Simulation summary

(CH3)3CNH2(ads) on Ir(111) at a preadsorbed hfac coverage of 1.9 nm⁻², 1.61 nm² cell, hfac: hexafluoroacetylacetonate / rev-vdW-DF2 / d_min(N–Ir), adsorbate N to surface Ir 2.16 Å / d_max(C-C) within the adsorbate 1.54 Å / adsorbate C–N bond length 1.52 Å